We ran RPBE on rescaled rev-vdW-DF2 geometries on Ti antisite (Si site, 5.0 Å below the surface) in Si/Ti-terminated TiSi(210) (lattice parameters b < c < a) (remark: the same calculation in rev-vdW-DF2 missed its lab check on pure metals) and found that its ΔE_sub (Ti from Ti(s), Si to Si(s)) is 2.63 eV. We ran BEEF-vdW on rescaled rev-vdW-DF2 geometries on Ir in place of one Si atom in the top plane of the Si-terminated NiSi2(111) surface (Ir relaxes off the site) (remark: the same calculation in rev-vdW-DF2 missed its lab check on pure metals) and found that its ΔE_sub (Ir from Ir(s), Si to Si(s)) is 0.48 eV and its segregation energy relative to the equivalent site 4.6 Å below the surface (negative if this site is favored) is 0.62 eV. We ran PBEsol on r²SCAN geometries on substitutional antimony on an titanium site in a-TiSi (mean value over the sites sampled) (remark: not checked against measurements; a learned potential made the glass) and found that its ΔE_sub, reference: bulk Sb, bulk Ti is 1.95 eV. We ran rev-vdW-DF2 on hafnium replacing one silicon atom in the outermost layer of the (0001) surface of Ti₅Si₃ terminated by silicon and titanium (remark: this method missed its lab check on pure metals) and found that its ΔE_sub (Hf from Hf(s), Si to Si(s)) is 2.67 eV and its segregation energy relative to the equivalent site 5.1 Å below the surface (negative if this site is favored) is -1.08 eV. When substitutional magnesium on an tungsten site in a-W₄N (mean value over the sites sampled) is calculated with PBEsol on r²SCAN geometries (remark: not checked against measurements; a learned potential made the glass), the ΔE_sub, reference: bulk Mg, bulk W is 0.81 eV. When the Al-terminated θ-CuAl₂(001) slab with one Nb-for-Al substitution in its top atomic layer (Nb displaced from the lattice site after relaxation) is calculated with BEEF-vdW on rescaled rev-vdW-DF2 geometries (remark: the same calculation in rev-vdW-DF2 missed its lab check on pure metals), the ΔE_sub (Nb from Nb(s), Al to Al(s)) is 0.66 eV and the segregation energy relative to the equivalent site 4.7 Å below the surface (negative if this site is favored) is 0.49 eV. We ran r²SCAN+rVV10 on rescaled rev-vdW-DF2 geometries on Ni(111) (FM state) with Pd on one Ni site 4.0 Å deep (remark: the same calculation in rev-vdW-DF2 missed its lab check on pure metals) and found that its Pd-for-Ni substitutional energy E_subst (reference states: pure solid Pd, pure ferromagnetic solid Ni) is 0.27 eV. We ran RPBE on rescaled rev-vdW-DF2 geometries on stepped Rh(211) with one Rh atom at a depth of 2.2 Å replaced by Sc (remark: the same calculation in rev-vdW-DF2 missed its lab check on pure metals) and found that its ΔE_sub (Sc from Sc(s), Rh to Rh(s)) is -2.29 eV and its segregation energy relative to the equivalent site 4.5 Å below the surface (negative if this site is favored) is -0.51 eV. We ran rev-vdW-DF2 on Pd in place of one Ni atom 3.8 Å below the Ni-terminated δ-Ni2Si(100) surface (axes b < a < c) (remark: this method missed its lab check on pure metals; the clean slab may be magnetic) and found that its Pd-for-Ni substitutional energy E_subst (reference states: pure solid Pd, pure ferromagnetic solid Ni) is 0.24 eV. We ran RPBE on r²SCAN geometries on substitutional germanium on an tungsten site in a-W₆₄B₂₀N₁₆ (mean value over the sites sampled) (remark: not checked against measurements; a learned potential made the glass) and found that its ΔE_sub, reference: bulk Ge, bulk W is 1.26 eV. When Sb_Si in NiSi(010) (Ni/Si-terminated, site depth 5.0 Å) (cell edges b₀ < a₀ < c₀) is calculated with BEEF-vdW on rescaled rev-vdW-DF2 geometries (remark: the same calculation in rev-vdW-DF2 missed its lab check on pure metals), the formation energy of substitutional Sb at the Si site relative to SbH₃(g) − 3/2 H₂(g) and Si(s) is 0.21 eV. We ran PBEsol on r²SCAN geometries on P on Ir's site in amorphous Ir45Ta55 (mean over sites) (remark: not checked against measurements; a learned potential made the glass; only 2 sites gave a value) and found that its ΔE_sub, reference: bulk P, bulk Ir is 0.06 eV. We ran r2SCAN on substitutional zinc on an nickel site in a-Ni₅₀Zr₅₀ (mean value over the sites sampled) (remark: not checked against measurements; a learned potential made the glass; only 2 sites gave a value) and found that its ΔE_sub, reference: bulk Zn, bulk Ni is 0.63 eV. We ran BEEF-vdW on rescaled rev-vdW-DF2 geometries on Co substituted for one N atom 4.3 Å below the TiN(100) surface (remark: the same calculation in rev-vdW-DF2 missed its lab check on pure metals; a lower state may have been missed; a lower magnetic state may have been missed) and found that its substitution energy (Co taken from ferromagnetic solid Co, N returned to gaseous NH3 minus 3/2 H2) is 4.66 eV. We ran rev-vdW-DF2 on Cu at one outermost-plane N site of the N-terminated ε-TaN(101̄1) slab (Cu displaced from the lattice site after relaxation) (remark: this method missed its lab check on pure metals; metastable, as the impurity lies lower away from the site) and found that its E_subst(Cu_N) relative to Cu(s) and NH₃(g) − 3/2 H₂ is 2.46 eV and its segregation energy relative to the equivalent site 4.8 Å below the surface (negative if this site is favored) is -4.22 eV. We ran RPBE on rescaled rev-vdW-DF2 geometries on Pd substituting for one Si atom at a depth of 5.4 Å in Sc-terminated ScSi(010) (lattice parameters c < a < b) (remark: the same calculation in rev-vdW-DF2 missed its lab check on pure metals; run without spin, though it may be magnetic) and found that its ΔE_sub (Pd from Pd(s), Si to Si(s)) is 0.37 eV. We ran PBEsol on r²SCAN geometries on substitutional phosphorus on an titanium site in a-TiB₂ (mean value over the sites sampled) (remark: not checked against measurements; a learned potential made the glass) and found that its ΔE_sub, reference: bulk P, bulk Ti is 3.54 eV. We ran r²SCAN+rVV10 on rescaled rev-vdW-DF2 geometries on In substituting for one Mo atom at a depth of 2.4 Å in Si-terminated hexagonal MoSi₂(101̄1) (remark: the same calculation in rev-vdW-DF2 missed its lab check on pure metals; metastable, as a structure with a displaced host atom lies over 1 eV lower) and found that its formation energy of substitutional In at the Mo site relative to InH₃(g) − 3/2 H₂(g) and Mo(s) is 2.16 eV and its segregation energy relative to the equivalent site 4.6 Å below the surface (negative if this site is favored) is -0.63 eV. We ran r²SCAN+rVV10 on rescaled rev-vdW-DF2 geometries on Al-terminated γ-TiAl(110) with one Al atom replaced by Ir at a depth of 2.7 Å (indices in the basis of the four-atom cell's lattice vectors) (remark: the same calculation in rev-vdW-DF2 missed its lab check on pure metals; the slab may have a lower magnetic state) and found that its ΔE_sub (Ir from Ir(s), Al to Al(s)) is -1.07 eV and its segregation energy relative to the equivalent site 5.5 Å below the surface (negative if this site is favored) is -0.05 eV. We ran RPBE on r²SCAN geometries on substitutional lanthanum on an ruthenium site in a-Ru₇₂B₂₈ (mean value over the sites sampled) (remark: not checked against measurements; a learned potential made the glass) and found that its ΔE_sub, reference: bulk La, bulk Ru is 1.10 eV. We ran BEEF-vdW on rescaled rev-vdW-DF2 geometries on a single S_Si defect in the first atomic layer of Co/Si-terminated CoSi₂(110) (remark: the same calculation in rev-vdW-DF2 missed its lab check on pure metals) and found that its substitution energy of S for Si (S referenced to gas-phase H₂S minus H₂, Si to solid Si) is -0.50 eV and its segregation energy relative to the equivalent site 3.8 Å below the surface (negative if this site is favored) is -1.51 eV. We ran BEEF-vdW on rescaled rev-vdW-DF2 geometries on a substitutional Sc impurity at a lattice site 2.5 Å beneath the (110) surface of Cu (remark: the same calculation in rev-vdW-DF2 missed its lab check on pure metals) and found that its ΔE_sub (Sc from Sc(s), Cu to Cu(s)) is -0.45 eV and its segregation energy relative to the equivalent site 3.7 Å below the surface (negative if this site is favored) is -0.27 eV. We ran RPBE on rescaled rev-vdW-DF2 geometries on a stepped Ru(101̄5) slab with one Pd-for-Ru substitution in its topmost atomic plane (remark: the same calculation in rev-vdW-DF2 missed its lab check on pure metals) and found that its ΔE_sub (Pd from Pd(s), Ru to Ru(s)) is -0.63 eV and its segregation energy relative to the equivalent site 3.9 Å below the surface (negative if this site is favored) is -1.14 eV. We ran rev-vdW-DF2 on substitutional Hf on one Si site 0.4 Å below the Si-terminated ZrSi₂(021) surface (lattice parameters c < a < b) (remark: this method missed its lab check on pure metals) and found that its ΔE_sub (Hf from Hf(s), Si to Si(s)) is 1.58 eV and its segregation energy relative to the equivalent site 5.3 Å below the surface (negative if this site is favored) is -0.64 eV. When a substitutional Rh impurity at a lattice site 5.2 Å beneath the (111) surface of Mo is calculated with rev-vdW-DF2 (remark: this method missed its lab check on pure metals), the ΔE_sub (Rh from Rh(s), Mo to Mo(s)) is 0.62 eV. We ran r2SCAN on substitutional antimony on an tungsten site in a-W₂C (mean value over the sites sampled) (remark: not checked against measurements; a learned potential made the glass) and found that its ΔE_sub, reference: bulk Sb, bulk W is 2.36 eV. When Ti substituted for one Si atom 5.4 Å below the Si-terminated C49-TiSi₂(021) surface (a < c < b axis convention) is calculated with RPBE on rescaled rev-vdW-DF2 geometries (remark: the same calculation in rev-vdW-DF2 missed its lab check on pure metals; the real surface would probably be partly covered by its own adatoms), the ΔE_sub (Ti from Ti(s), Si to Si(s)) is 0.59 eV. We ran r²SCAN+rVV10 on rescaled rev-vdW-DF2 geometries on Nb in place of one Si atom 5.1 Å below the Si-terminated PtSi(011) surface (axes b < a < c) (remark: the same calculation in rev-vdW-DF2 missed its lab check on pure metals) and found that its ΔE_sub (Nb from Nb(s), Si to Si(s)) is 1.93 eV. When substitutional tantalum on an tungsten site in a-Ni₅₅W₄₅ (mean value over the sites sampled) is calculated with RPBE on r²SCAN geometries (remark: not checked against measurements; a learned potential made the glass; only 1 site gave a value), the ΔE_sub, reference: bulk Ta, bulk W is -0.57 eV. When substitutional palladium on an titanium site in a-Ti₄₂Si₈N₅₀ (mean value over the sites sampled) is calculated with RPBE on r²SCAN geometries (remark: not checked against measurements; a learned potential made the glass), the ΔE_sub, reference: bulk Pd, bulk Ti is 2.47 eV. When substitutional F on one Al site 2.9 Å below the Al-terminated NiAl(100) surface (F displaced from the lattice site after relaxation) is calculated with r²SCAN+rVV10 on rescaled rev-vdW-DF2 geometries (remark: the same calculation in rev-vdW-DF2 missed its lab check on pure metals; the clean slab may be magnetic), the substitution energy ΔE_sub (F source: HF gas minus 0.5 H₂, Al sink: solid Al) is 2.94 eV. We ran RPBE on rescaled rev-vdW-DF2 geometries on substitutional Ir on one Al site 4.0 Å below the Al-terminated Al₃Ti(110) surface (Ir displaced from the lattice site after relaxation) (remark: the same calculation in rev-vdW-DF2 missed its lab check on pure metals) and found that its ΔE_sub (Ir from Ir(s), Al to Al(s)) is 0.18 eV.